formula; space group; theory; remark; magnetic moment [μB per atom]
Rh3 Sb1 Zn2; P-3m1; DFT (r2SCAN); -; 0.00
Ag2 F4 Zn1; Pbam; r2SCAN+rVV10; -; 0.00
B2 Ba1 Pd8 Y1; P6/mmm; DFT (r2SCAN); -; 0.00
La11 O26 V4; P1; r2SCAN+U; the magnetic order is undecided; 0.02
F48 Re1 Sb7 Te16; P1; r2SCAN+rVV10; the magnetic order is undecided; 0.03
Al32SnGe15S16; P-4; r2SCANh; -; 0.00
As2 Cu2 Mn1 O8; P-1; r2SCAN+U; -; 0.00
gamma-TeO2; -; hybrid DFT (HSE06); -; 0.00
Rh5Ga2Si; Pbam; DFT (r2SCAN); -; 0.00
SnSb4Te7; P-3m1; optB86b-vdW; -; 0.00
Se1 Si1 Y2; R-3m; r2SCAN+rVV10; -; 0.00
YWB4; Pbam; r2SCAN+rVV10; -; 0.00
Ce4 S4 Te3; C2/m; r2SCAN+rVV10; the magnetic order is undecided; 0.00
B6 Cd1 Hf1 Mg6 O18; R-3; DFT (r2SCAN); -; 0.00
YSc2AsTe3; P21/m; r2SCAN+rVV10; -; 0.00
Ga3 La2 Pd5; P-4m2; DFT (r2SCAN); -; 0.00
LaIn3; Pm-3m; DFT (r2SCAN); -; 0.00
Au2 Mg3 Sn1; P-3m1; DFT (r2SCAN); -; 0.00
La3Pt4Al4; Immm; DFT (r2SCAN); -; 0.00
Cs1 Sb1 Sn1 Te3; P21/m; r2SCAN+rVV10; -; 0.00
Al15 Cu8 O32 V1; C2/m; r2SCAN+U; the magnetic order is undecided; 0.04
Al2Si2O7; C2/m; DFT (r2SCAN); -; 0.00
P3 Sr1; C2/m; r2SCAN+rVV10; -; 0.00
Mg3Au6In; P21/m; DFT (r2SCAN); -; 0.00
Ca1 Ge1 P3 Rh6; P-6m2; DFT (r2SCAN); -; 0.00
Ba4Mg3Al5; P63/mmc; r2SCAN+rVV10; -; 0.00
N3 Sc2 Zr1; I4/mmm; DFT (r2SCAN); -; 0.00
TiP-type HfAs; P63/mmc; DFT (r2SCAN); -; 0.00
ordered Hg0.5Zn0.5Se0.5S0.5; R3m; hybrid DFT (HSE06); -; 0.00
C3 Hf8 N4; C2/m; DFT (r2SCAN); -; 0.00
defect chalcopyrite HgGa2Te4; I-4; hybrid DFT (HSE06); -; 0.00
BiInTeO6; P-31c; DFT (r2SCAN); -; 0.00